First-principles data

| Formula | Symmetry | Theory | Modulus of elasticity in shear [GPa] | Young's modulus E [GPa] |
|---|---|---|---|---|
| monoclinic Hg3Se2S | Cc | r²SCAN+rVV10 | 13 | 35 |
| orthorhombic CsCdAuS2 | Cmme | DFT (r2SCAN) | 8 | 21 |
| trigonal NdCu3S3 | P-31m | DFT (r2SCAN) | 34 | 91 |
| V2O5 | Pnma | r²SCAN+D4 | 34 | 83 |